At the LAK on r²SCAN geometries level, 4H-SiC (space group P6₃mc) in which Sb replaces 6.25% of the C atoms (3.0×10²¹ cm⁻³) (dopants: neutral and periodic, site: hexagonal, neighbors: 4 Si, lattice: undoped r2SCAN, site symmetry: 3m, SOC: off) (remark: not checked against measurements; another form is close in energy, and other methods may prefer it; the valence band edge is ill-defined) shows a calculated mean energy of the second-lowest minority-spin Sb p level in the gap (above the valence band edge) of 1.43 eV, a calculated bottom of the second-lowest minority-spin Sb p level in the gap (above the valence band edge) of 1.12 eV, a calculated top of the second-lowest minority-spin Sb p level in the gap (above the valence band edge) of 1.96 eV, a filling of the second-lowest minority-spin Sb p level in the gap of 97 % and a share on Sb of the second-lowest minority-spin Sb p level in the gap of 43 %.